First-principles data

r2SCAN+rVV10 gives Rb2Tl2SnCl6 [C2/m] a formation energy from the elements of -1.56 eV per atom.
r2SCAN gives ZnPt3Mg4 [I4/mmm] a formation energy from the elements of -0.72 eV per atom.